Calculated properties

| Formula | System | Theory | Calculated smallest direct gap [eV] |
|---|---|---|---|
| GaAlN2 | (11-20) film, about 8 Å thick, with Sc for the outermost Ga | DFT-PBE | 2.285 |